YMn2Co4Ge6 (Cmmm) | r2SCAN | B0: 128 GPa
K2S3 (Cmc21) | r2SCAN | B0: 19 GPa
Pb8Te (R-3m) | r2SCAN | B0: 40 GPa
Cs2Te2 (P6_3/mmc) | r2SCAN+rVV10 | B0: 11 GPa
Sr10MnRu4O20 (I4/mmm) | r2SCAN | B0: 142 GPa
Mg2GaSbO6 (R3) | r2SCAN | B0: 170 GPa
Ca2Zn7Al (P-4m2) | PBEsol | B0: 65 GPa
MnFeSn4 (I422) | r2SCAN | B0: 68 GPa
K2Mo3O10 (C2/c) | r2SCAN+U | B0: 25 GPa
Ti6Ga2C (P4/mmm) | r2SCAN | B0: 136 GPa
Bi4Au3O12 (Im-3) | r2SCAN | B0: 139 GPa
ScAlCO (P6_3mc) | r2SCAN | B0: 185 GPa